[DFT (r2SCAN)] BaCu4Ga2 (space group I4/mcm, No. 140): unscreened Drude plasma frequency ħω_p = 4.35 eV, unscreened plasma energy (minimum over polarisation directions) = 4.14 eV, lowest-energy plasmon = 2.00 eV, transparency bandwidth above the plasmon resonance = 0.00 eV, negative of the ratio of the real to the imaginary part of the permittivity at 633 nm = 0.52, solar absorptance of an opaque sample = 36 %
[DFT (r2SCAN)] BaLa3Mg4 (space group Pmmm, No. 47): unscreened Drude plasma frequency ħω_p = 2.74 eV, unscreened plasma energy (minimum over polarisation directions) = 2.57 eV, lowest-energy plasmon = 9.91 eV, negative of the ratio of the real to the imaginary part of the permittivity at 633 nm = 0.37, solar absorptance of an opaque sample = 41 %, visible light transmittance of a 10 nm film = 30 %
[DFT (r2SCAN)] Ba2AgAu3 (space group Fmmm, No. 69): unscreened Drude plasma frequency ħω_p = 3.95 eV, unscreened plasma energy (minimum over polarisation directions) = 3.15 eV, lowest-energy plasmon = 7.31 eV, negative of the ratio of the real to the imaginary part of the permittivity at 633 nm = 0.27, solar absorptance of an opaque sample = 51 %, visible light transmittance of a 10 nm film = 41 %
[DFT (r2SCAN)] Ba3Pd8Au (space group R3m, No. 160): unscreened Drude plasma frequency ħω_p = 2.91 eV, unscreened plasma energy (minimum over polarisation directions) = 2.72 eV, lowest-energy plasmon = 23.12 eV, solar absorptance of an opaque sample = 51 %, visible light transmittance of a 10 nm film = 25 %, hyperbolic window width = 0.00 eV
[DFT (r2SCAN)] ScZrPt2Sn2 (space group R3m, No. 160): unscreened Drude plasma frequency ħω_p = 2.66 eV, unscreened plasma energy (minimum over polarisation directions) = 2.34 eV, lowest-energy plasmon = 13.76 eV, solar absorptance of an opaque sample = 59 %, visible light transmittance of a 10 nm film = 27 %, hyperbolic window width = 0.00 eV
[DFT (r2SCAN)] BaSrCa4 (space group F-43m): unscreened Drude plasma frequency ħω_p = 0.99 eV, lowest-energy plasmon = 3.68 eV, transparency bandwidth above the plasmon resonance = 0.00 eV, negative of the ratio of the real to the imaginary part of the permittivity at 633 nm = 1.4, solar absorptance of an opaque sample = 31 %, visible light transmittance of a 10 nm film = 61 %
[DFT (r2SCAN)] Y2SnSi (space group Amm2, No. 38): unscreened Drude plasma frequency ħω_p = 3.65 eV, unscreened plasma energy (minimum over polarisation directions) = 1.88 eV, lowest-energy plasmon = 14.22 eV, solar absorptance of an opaque sample = 52 %, visible light transmittance of a 10 nm film = 31 %, hyperbolic window width = 0.41 eV
[DFT (r2SCAN)] Sc2HfZn3 (space group P4/mmm, No. 123): unscreened Drude plasma frequency ħω_p = 3.50 eV, unscreened plasma energy (minimum over polarisation directions) = 2.94 eV, lowest-energy plasmon = 14.06 eV, solar absorptance of an opaque sample = 48 %, visible light transmittance of a 10 nm film = 24 %, hyperbolic window width = 0.00 eV
[DFT (r2SCAN)] TaNb4W3 (space group Pmna, No. 53): unscreened Drude plasma frequency ħω_p = 7.62 eV, lowest-energy plasmon = 10.49 eV, negative of the ratio of the real to the imaginary part of the permittivity at 633 nm = 0.10, solar absorptance of an opaque sample = 33 %, visible light transmittance of a 10 nm film = 20 %, hyperbolic window width = 0.00 eV
[DFT (r2SCAN)] La3Ru2Cu4 (space group C2/m, No. 12): unscreened Drude plasma frequency ħω_p = 2.83 eV, unscreened plasma energy (minimum over polarisation directions) = 2.16 eV, lowest-energy plasmon = 11.17 eV, negative of the ratio of the real to the imaginary part of the permittivity at 633 nm = 0.04, solar absorptance of an opaque sample = 41 %, visible light transmittance of a 10 nm film = 18 %
[DFT (r2SCAN)] Fe2MnAl (space group P4/mmm, No. 123): unscreened Drude plasma frequency ħω_p = 3.80 eV, unscreened plasma energy (minimum over polarisation directions) = 3.38 eV, lowest-energy plasmon = 18.52 eV, negative of the ratio of the real to the imaginary part of the permittivity at 633 nm = 0.21, solar absorptance of an opaque sample = 39 %, visible light transmittance of a 10 nm film = 22 %
[DFT (r2SCAN)] Y2Rh4Ga3 (space group Cmce): unscreened Drude plasma frequency ħω_p = 2.60 eV, unscreened plasma energy (minimum over polarisation directions) = 1.91 eV, lowest-energy plasmon = 14.27 eV, negative of the ratio of the real to the imaginary part of the permittivity at 633 nm = 0.09, solar absorptance of an opaque sample = 41 %, visible light transmittance of a 10 nm film = 22 %